First-principles data

compound  symmetry  method  small-sphere absorption in water over the 400–700 nm range [μm²/μm³]  small-sphere absorption in water over the 700–1350 nm range [μm²/μm³]
CaZn2In  Pmma  r2SCAN meta-GGA  14  4.1
Ir5TaTi6  Cmmm  r2SCAN meta-GGA  12  3.1
CaCu2Y  Fm-3m  r2SCAN meta-GGA  34  8.1
LaPt  Pnma  r2SCAN meta-GGA  14  8.7
AsRuTi  Pnma  r2SCAN meta-GGA  12  3.4
Sc3Ru  Immm  r2SCAN meta-GGA  15  6.4
Al4AuBa2Pd  Amm2  r2SCAN meta-GGA  23  8.0
VW3Cr2B4  Amm2  r2SCAN meta-GGA  13  4.1
AlPdTe2  R3m  r²SCAN+rVV10  11  13
PdY3Zn8  R3m  r2SCAN meta-GGA  18  4.7
TaNb2Pd8  C2/m  r2SCAN meta-GGA  9.2  4.1
Au6ScY5  Immm  r2SCAN meta-GGA  29  7.1
Ga8RuSc2  P4/mmm  r2SCAN meta-GGA  12  4.4
AlGeMg2  P2_1/m  r2SCAN meta-GGA  7.6  3.4
GaHfIrPd  F-43m  r2SCAN meta-GGA  14  9.5
AsSeTe2Y4  P2/m  r²SCAN+rVV10  19  15